Computed values

Within r2SCAN+U+rVV10, Ni2Fe10O15(SeO3)2 in R32 is found to have a density of 5.10 g/cm3 and a ΔE vs. competing phases of 18 meV per atom.